Rh2CaO4 (space group Pnma); DFT-r2SCAN; density: 6.79 g/cm³; energy above competing phases: -45 meV/atom; cohesive energy: 5.14 eV/atom